{"formula": "gas-phase ion-pair formation e⁻ + MgCl(OiPr) → Mg(OiPr)⁺ (rearranged) + Cl⁻ + e⁻", "xc": "PBE0-D3(BJ)//ωB97X-D3(BJ)", "remark": "not checked against measurements", "thermochemical threshold energy at 0 K [eV]": 8.30}
{"formula": "aqueous conversion of [Sn(C2H4O2)(OH)(H2O)2]⁺ (distorted seesaw, singlet, ligand bound by 1 carboxyl O, protonated at carboxyl O) to [Sn(C2H3O2)(H2O)3]⁺ (square pyramidal, singlet, ligand bound by 2 carboxyl O)", "case": "balanced by liquid water; ligand, in any protonation state: acetate", "xc": "r²SCAN-D4/SMD//B3LYP-D4 with no outer waters", "remark": "not checked against measurements", "standard Gibbs energy change at 25 °C [kJ/mol]": -9.5}
{"formula": "amorphous In-Ga-Zn-O (In:Ga:Zn = 4:2:3)", "case": "O atom (bonded to 2 Ga and 2 Zn at 1.91 to 2.04 Å), quenched sample no. 5, free of defects", "xc": "r²SCAN with semicore states", "remark": "such values missed their lab check; a learned potential made the glass", "quadrupole coupling C_Q of ¹⁷O [MHz]": -2.31}
{"formula": "an isolated pair of neutral Kr and Lu atoms", "case": "lowest electronic state found, classical scattering by the repulsive part of the potential, by centre-of-mass energy", "xc": "scalar-relativistic CCSD(T)", "remark": "not checked against measurements; less sure, as one determinant describes the pair poorly", "momentum-transfer cross section (at 100 eV) [Å²]": 5.14, "momentum-transfer cross section (at 300 eV) [Å²]": 3.18, "momentum-transfer cross section (at 1000 eV) [Å²]": 1.75}
{"formula": "adlayer of acac on Sc/Si-terminated ScSi(010) (axes c < a < b)", "case": "1.6 nm² cell, acac: acetylacetonate", "xc": "rev-vdW-DF2", "remark": "not checked against measurements; the program warned about an electronic state", "mean formation energy per adsorbate (3.8 per nm², against CH4(g), H2O(g) and H2(g)) [eV]": 2.59}
{"formula": "gas-phase dissociative electron attachment e⁻ + CF2=CFCH=CH2 → CH2CHCFCF + F⁻", "case": "parent molecule: 1,1,2-trifluoro-1,3-butadiene", "xc": "CCSD(T)//ωB97X-D3(BJ)", "remark": "not checked against measurements", "thermochemical threshold energy at 0 K [eV]": 2.13}
{"formula": "monoclinic hafnium(IV) oxide", "sg": "No. 14", "case": "defect pair of a Sr dopant on a Hf site and a N dopant on an O site, charge +3, at a 3-fold site of O, C1 symmetry, local vibrational mode: the 2nd highest of 2, mainly a stretch of O-N", "xc": "DFT (r2SCAN)", "remark": "its lab check passed, but had no case like this", "isotope shift of the harmonic wavenumber (¹⁵N in place of ¹⁴N at the defect's N) [cm-1]": -23.0, "isotope shift of the harmonic wavenumber (¹⁸O in place of ¹⁶O at an O 1.28 Å from the defect's N) [cm-1]": -24.7}
{"formula": "indium monoantimonide-I", "case": "interstitial Al, using elemental reference phases for the atomic chemical potentials", "xc": "rev-vdW-DF2 with HSE06 band edges", "remark": "an unsure finite-size correction; a lower state may be missing; not checked against measurements", "formation energy with Fermi level in mid gap [eV]": 1.26, "most stable charge with Fermi level in mid gap [e]": 1}
{"formula": "H interstitial in amorphous In-Ga-Zn-O (In:Ga:Zn = 2:3:1)", "case": "one H–Ga bond (1.67 Å) and one H–Zn bond (1.69 Å), first O neighbour of H at 2.55 Å, defect in the -1 charge state", "xc": "DFT (r2SCAN)", "remark": "a learned potential made the glass; this method's wavenumbers just missed their lab check", "highest harmonic wavenumber of H [cm-1]": 1731, "Bader charge of H [e]": -0.46}
{"formula": "zincblende indium monophosphide", "sg": "No. 216", "case": "Ru_i diffusion, path: the lowest for long-range travel, charge 0", "xc": "DD-r²SCAN", "remark": "a rival form or path lies close; the same calculation in r2SCAN missed its lab check", "lowest principal value of the saddle's elastic dipole less the ground state's orientation average (positive if it expands the crystal) [eV]": -2.3, "middle principal value of the saddle's elastic dipole less the ground state's orientation average (positive if it expands the crystal) [eV]": 0.5, "highest principal value of the saddle's elastic dipole less the ground state's orientation average (positive if it expands the crystal) [eV]": 4.4}
{"formula": "hexamethyldisiloxane adsorbed on α-cristobalite SiO2(101) with 4.9 single silanols per nm²", "case": "associative (non-dissociative) adsorption at 0.61 nm⁻²", "xc": "HSE06-D3//r²SCAN+rVV10", "remark": "the same calculation in r2SCAN+rVV10 missed its lab check", "adsorption energy (negative if bound) [eV]": -0.94}
{"formula": "Al grown pseudomorphically on the clean MgO(100) surface", "case": "overlayer coverage Θ = 1 monolayer", "xc": "r²SCAN+rVV10", "work function [eV]": 3.72, "shortest distance from the first layer to substrate O [Å]": 2.17, "Bader charge per atom of the first layer [e]": 0.09, "magnitude of the top layer's Hirshfeld spin moment per atom [μB]": 0.00}
{"formula": "Hf (hafnium metal)", "sg": "No. 194", "case": "one hydrogen atom captured by a single vacancy", "xc": "r²SCAN+rVV10 on rescaled r²SCAN geometries", "remark": "not checked against measurements", "log10 of the vacancies per host atom needed to trap half of the H (100 °C)": -7.1, "log10 of the vacancies per host atom needed to trap half of the H (400 °C)": -4.0, "log10 of the vacancies per host atom needed to trap half of the H (800 °C)": -2.6}
{"formula": "amorphous TiO2 with 4.1 OH per nm²", "case": "reaction O-H* + Ru(cymene)(chd) → O-Ru(chd)(cymene·H)* (Ru(cymene)(chd) = (1,3-cyclohexadiene)(p-cymene)ruthenium), 1.46 nm² cell", "xc": "r²SCAN+rVV10", "remark": "not checked against measurements; one patch of a glass that a learned potential made", "reaction energy (from the separated reactants to the adsorbed products) [eV]": -0.91}
{"formula": "low-density non-crystalline InGaZnO4 (mass density 5.53 g/cm³)", "case": "O atom (bonded to 3 In and 1 Ga at 1.96 to 2.23 Å), quenched sample no. 8, free of defects", "xc": "r²SCAN with semicore states", "remark": "such values missed their lab check; a learned potential made the glass", "quadrupole coupling C_Q of ¹⁷O [MHz]": -1.84}
{"formula": "SiH3I* → SiH3* + I* on the Si-terminated TaSi2(10-12) surface", "xc": "harmonic transition-state theory on r²SCAN+rVV10//rev-vdW-DF2", "remark": "the same calculation in rev-vdW-DF2 missed its lab check on barriers; it probably has a faster way to split; the saddle is mainly another motion than the bond's breaking", "log10 of the forward rate constant in s⁻¹ (200 °C)": 10.6, "log10 of the forward rate constant in s⁻¹ (300 °C)": 10.8, "log10 of the forward rate constant in s⁻¹ (400 °C)": 11.0, "log10 of the reaction probability per collision from the gas (300 °C)": -1.3}
{"formula": "missing oxygen atom in amorphous Ga-Zn oxide with an Ga-to-Zn atomic ratio of 1:2", "case": "156-atom model no. 2", "xc": "HSE06 + transition-state theory with r²SCAN prefactors", "remark": "a learned potential made the glass; not checked against measurements; corrected for the glass's own relaxation", "log10 of the defect's diffusivity in cm²/s (charge +2, at 100 °C)": -27.2, "log10 of the defect's diffusivity in cm²/s (charge +2, at 200 °C)": -22.0, "log10 of the defect's diffusivity in cm²/s (charge +2, at 300 °C)": -18.6, "log10 of the defect's diffusivity in cm²/s (charge +2, at 400 °C)": -16.2}
{"formula": "clean W(110) surface", "case": "reaction Hf(MeCp)2Me(OMe) → Hf(MeCp)2(OMe)* + Me* (Hf(MeCp)2Me(OMe) = methoxo(methyl)bis(methylcyclopentadienyl)hafnium) at a full inhibitor layer of 3-hexyne (bound by hexyne → C6H9* + ½ H2; 3.4 per nm²), at a gas pressure of 10 Pa, in a 1.48 nm² simulation cell", "xc": "transition-state theory on rev-vdW-DF2//r²SCAN+rVV10", "remark": "not checked against measurements; with estimated vibrations", "log10 of the rate constant of the reaction from the adsorbed state in s⁻¹ (250 °C)": -17.4}
{"formula": "glassy MgSiO3", "case": "reaction Si-O + NH3 → Si-NH2 + H-O of one molecule with one Si-O bond, at one 1.56 Å bond picked for a low transition state and for a low product, with the attacked Si bonded to 4 O, and the leaving O to 1 Si and 1 Mg at an angle of 135° to the bond, in the product", "xc": "r²SCAN+rVV10", "remark": "a learned potential made the glass; other bonds change too; the attacked bond doesn't fully break", "Bader charge of the attacked Si [e]": 3.23, "Bader charge of the leaving O [e]": -1.51, "Bader charge of the molecule's N [e]": -1.56, "Bader charge of the transferred H [e]": 0.65}
{"formula": "amorphous Ga-Zn mixed oxide with a molar Ga-to-Zn ratio of 2:1", "case": "Zn atom (neighbours O at 1.92, 1.97, 2.01 and 2.45 Å; nearest metal Zn at 2.93 Å; 3.8 Å from the defect) at an O vacancy holding one H (charge 0; as H on metal; the missing O was bonded to 2 Ga and 1 Zn; nearest metals Zn at 1.8 Å, Ga at 1.8 Å, Ga at 2.4 Å, Ga at 3.0 Å and Ga at 3.3 Å)", "xc": "DFT (r2SCAN)", "remark": "a learned potential made the glass; this form is never the stable one in HSE06", "net s spin on the atom (in its PAW sphere) [electrons]": -0.003, "net p spin on the atom (in its PAW sphere) [electrons]": -0.002, "net d spin on the atom (in its PAW sphere) [electrons]": 0.002}
{"formula": "bond cleavage in adsorbed SiCl3 yielding SiCl2* + Cl* on the Mo/Si termination of tetragonal MoSi2(110)", "xc": "harmonic transition-state theory on r²SCAN+rVV10//rev-vdW-DF2", "remark": "the same calculation in rev-vdW-DF2 missed its lab check on barriers", "log10 of the forward rate constant in s⁻¹ (200 °C)": 13.0, "log10 of the forward rate constant in s⁻¹ (300 °C)": 13.0, "log10 of the forward rate constant in s⁻¹ (400 °C)": 13.0, "log10 of the backward rate constant in s⁻¹ (300 °C, per site at unit coverages)": 11.3}
{"formula": "O2 adspecies on the Si termination of C54 TiSi2(111)", "xc": "RPBE//rev-vdW-DF2", "remark": "the same calculation in rev-vdW-DF2 missed its lab check; some starts fell apart, so it may be short-lived", "adsorption energy (negative if bound) [eV]": -1.80, "formation energy (against H2O(g) and H2(g)) [eV]": 2.92}
{"formula": "one adsorbed Cu atom at an A-type step (square microfacet) of Cu(111) with an alternating Cu–Sn step edge", "xc": "r²SCAN+rVV10", "remark": "the adatom is metastable, as it's lower once it enters or rearranges the surface; the added element's arrangement is assumed", "energy at the step's foot relative to the terrace [eV]": -0.663}
{"formula": "adsorbed Ir cluster of size n = 2 on Ta(110)", "case": "most stable configuration found, no reaction with the surface", "xc": "r²SCAN+rVV10", "remark": "this method missed its lab check", "binding energy per atom against isolated adatoms (positive if bound) [eV]": -0.18, "energy to detach one atom as an isolated adatom [eV]": -0.36, "energy per atom relative to the bulk metal [eV]": -0.67, "binding energy per atom against free atoms (positive if bound) [eV]": 8.25}